Calculated properties

Crystal	Space group	Case	Theory	Remark	Result
product-complex minimum on the gas-phase potential energy surface for Si(CH3)3(OCH3) + HOSiH2OSiH2OH → Si(CH3)3(OSiH2OSiH2OH) + CH3OH	-	singlet; second reactant: a molecular model of a pair of neighbouring silanols; surface modeled: silica	ωB97X-D3(BJ)	-	H-O distance (bond that the reaction forms) 0.97 Å; H-O Mayer bond order (bond that the reaction forms) 0.94
Ru(0001) + (2×2)-O_hcp at θ = 1/4	-	reaction Ru(dmbd)(CO)3 → Ru(dmbd)(CO)2* + CO* (Ru(dmbd)(CO)3 = tricarbonyl(2,3-dimethylbutadiene)ruthenium), 1.01 nm² surface unit cell	r²SCAN+rVV10	this method missed its lab check on barriers	activation barrier (from the adsorbed state) 0.50 eV; transition-state energy (relative to the separated reactants) -3.23 eV
gaseous AlMe2(NHtBu)	-	name: (tert-butylamido)dimethylaluminium	B2GP-PLYP-D3(BJ)//ωB97X-D3(BJ)	-	vertical ionization energy 8.53 eV
amorphous InGaZnO4	-	In atom (neighbours O at 2.09, 2.10, 2.12, 2.17 and 2.50 Å; nearest metal In at 3.18 Å; 2.4 Å from the defect) at an O vacancy (charge +2; the missing O was bonded to 3 In and 1 Zn; nearest metals In at 2.1 Å, Zn at 2.2 Å, In at 2.4 Å, In at 2.9 Å and Ga at 3.0 Å)	HSE06 on r²SCAN geometries	such values missed their lab check, which had only other elements; a learned potential made the glass	quadrupole coupling C_Q of ¹¹⁵In 413 MHz; field-gradient asymmetry η 0.68
ZnO(0001) (wurtzite, hydroxylated, 5.6 bridging OH/nm²)	-	surface Zn atom (bonded to 3 O, and to N of the adsorbate; 1.1 Å below the adsorbate-free surface's top heavy atom) beside the adsorbed product of the step O-H* + Zr(NMe2)4 → O-Zr(NMe2)3* + HNMe2, θ = 0.92 nm⁻²	r²SCAN ΔSCF on r²SCAN+rVV10 geometries	its lab check passed, but had no case like this; the slab has an unscreened polarization field; the slab's own field lowers the top's lines by roughly 0.2 eV against the substrate's; the product may have lower forms	core-level Zn 2p3/2 binding-energy shift (relative to the substrate's own line) 0.16 eV; initial-state part of the Zn 2p3/2 shift (relative to the substrate's own line) 0.20 eV
brookite TiO2 with 2 Te for Ti in 8 formula units	-	one quasi-random cell, stress-free, space group Pc	r²SCAN+rVV10	not checked against measurements; the brookite cell's phonons weren't tested	shortest lattice constant 5.389 Å; middle lattice constant 5.493 Å; longest lattice constant 9.522 Å; volume per formula unit 35.23 Å³; largest displacement from an ideal site 0.48 Å
O-for-N substitution in a suspended h-BN monolayer	-	-	rev-vdW-DF2	-	most stable charge with Fermi level in mid gap 1 e
gaseous Co(CO)2(NO)(NCMe)	-	name: (acetonitrile)dicarbonyl(nitrosyl)cobalt	ωB97M-V//ωB97X-D3(BJ)	not checked against measurements; spin-contaminated; the ion is at best metastable	adiabatic electron affinity 0.13 eV; anion vertical detachment energy 0.79 eV
a-InGaZnO (In:Ga:Zn = 3:1:2)	-	O atom (bonded to 2 In and 1 Zn; to 3 In and 1 Zn without the defect; 1.79 Å from the defect) at an O vacancy (charge +2; the missing O was bonded to 3 In; nearest metals In at 2.1 Å, In at 2.2 Å, In at 2.6 Å, In at 2.7 Å and Zn at 3.6 Å)	HSE06 on r²SCAN geometries	such values missed their lab check; a learned potential made the glass	quadrupole coupling C_Q of ¹⁷O 5.82 MHz
bare tungsten(110)	-	reaction Ru(C6H6)(chd) → C12H13Ru* + H* (by C-H scission; Ru(C6H6)(chd) = (benzene)(1,3-cyclohexadiene)ruthenium), 1.13 nm² surface unit cell	r²SCAN+rVV10	this method missed its lab check on barriers	transition-state energy (relative to the separated reactants) -4.16 eV
Ni2Zn3Ge	Fd-3m	after r2SCAN structural relaxation	r²SCAN + SOC + Boltzmann transport with a constant mean free path	the same calculation in r2SCAN missed its lab check	ordinary weak-field Hall coefficient at 295 K (negative if electron-like) 2.29 ×10⁻¹⁰ m³/C
SiMe4 adsorbed on Ir(111), with a quarter layer of O in fcc hollows (2×2)	-	coverage 0.98 per nm², intact	rev-vdW-DF2	-	shortest bond from adsorbate H to surface Ir 2.01 Å
bare TiN(100)	-	reaction Ru(tmm)(CO)3 → Ru(tmm)(CO)2* + CO* (Ru(tmm)(CO)3 = tricarbonyl(trimethylenemethane)ruthenium) at a full inhibitor layer of N,N-dimethylaniline (bound by PhNMe2 → C8H10N* + ½ H2; 2.2 per nm²), less one molecule per cell,, 1.78 nm² cell, gas at 10 Pa	transition-state theory on rev-vdW-DF2//r²SCAN+rVV10	not checked against measurements; its electronic state is in doubt; the product can fall back, so it assumes a further step that takes 1 s; with estimated vibrations	log10 of the net rate per site in s⁻¹, ignoring competing reactions (150 °C) -7.8; log10 of the net rate per site in s⁻¹, ignoring competing reactions (250 °C) -8.9; log10 of the net rate per site in s⁻¹, ignoring competing reactions (350 °C) -9.6
a C dangling bond (backed by three C, a C on a Si site of the top layer) near the interface of SiO2 on the polar faces of 4H-SiC (model 4)	-	0.9 Å into the 4H-SiC from interface 1, the Si face, (0001), of 4H-SiC against SiO2, total charge +1, reaction: C-H + H in a bond of the channel → bare C + H2	HSE06	one path at one site in one model; the bonds that change differ from those named; the reactants have a lower arrangement; this method missed its lab check	forward barrier 1.76 eV; reaction energy (final less initial state) 0.92 eV
Zn–Pb pair (neutral atoms, isolated)	-	lowest electronic state identified	scalar-relativistic r²SCAN	-	highest occupied orbital energy (0.8 Å apart) -6.69 eV; highest occupied orbital energy (0.9 Å apart) -6.63 eV; highest occupied orbital energy (1 Å apart) -5.71 eV; highest occupied orbital energy (1.1 Å apart) -5.22 eV; highest occupied orbital energy (1.2 Å apart) -5.31 eV; highest occupied orbital energy (1.3 Å apart) -5.47 eV
the gas-phase dissociative electron attachment e⁻ + ClF3 → ClF2⁻ + F	-	-	PBE0-D3(BJ)//ωB97X-D3(BJ)	not checked against measurements	thermochemical threshold energy at 0 K -2.60 eV